Calculated properties

Task: estimate the DFT-r2SCAN result for Ni4ZnN in C2/c.
Answer: mean Bader basin volume (Ni) 10.8 Å³, mean Bader basin volume (Zn) 11.5 Å³ and mean Bader basin volume (N) 7.5 Å³

Q: What does DFT-r2SCAN give for the lutetium nickel arsenide LuNi<sub>4</sub>As<sub>2</sub> in P4<sub>2</sub>/mnm, No. 136?
A: The plasma frequency is 2.95 eV, the rms Fermi velocity is 2.75 ×10⁵ m/s, the resistivity times mean free path is 17.4 ×10⁻¹⁶ Ω m², the lowest plasma frequency is 2.47 eV, the highest plasma frequency is 3.72 eV and the resistivity times mean free path along best axis is 11.2 ×10⁻¹⁶ Ω m².

Task: estimate the DFT-r2SCAN result for Ba<sub>2</sub>Au<sub>7</sub>Bi intermetallic in P-4m2, No. 115.
Answer: states at the Fermi level per eV per atom of its element (Ba 5d) 0.28, states at the Fermi level per eV per atom of its element (Au 5d) 0.063, states at the Fermi level per eV per atom of its element (Bi 6s) 0.025 and states at the Fermi level per eV per atom of its element (Bi 6p) 0.59

Q: What does r2SCAN+rVV10 give for C<sub>14</sub>H<sub>11</sub>Cl<sub>2</sub>NO in P-1, No. 2?
A: The mean Bader basin volume (C) is 9.8 Å³, the mean Bader basin volume (H) is 5.8 Å³, the mean Bader basin volume (O) is 17.2 Å³, the mean Bader basin volume (N) is 13.0 Å³ and the mean Bader basin volume (Cl) is 30.8 Å³.